DFT results

crystal, symmetry, functional, volume [Å³/atom]
ordered HgS0.5Se0.5, P3m1, Stillinger-Weber (force field), 26.6
CaNiZn4, P-6m2, BLYP, 17.9
ordered Mg0.25Cd0.75Te, P-43m, r2SCAN, 34.9
Cu3Ru, Cmmm, r2SCAN, 12.2